Computed values

* Mg5ZnN4 (Pmmn), P substituting for N (6-fold site), 1 in 16: DD-r²SCANH calculated width of the largest electronic gap close to EF 2.396 eV, calculated E_gap (HOMO-LUMO) 2.396 eV
* ordered ZrS₀.₅Se₁.₅, 2D sheet: hybrid DFT (HSE06) calculated width of the largest electronic gap close to EF 1.335 eV, calculated E_gap (HOMO-LUMO) 1.335 eV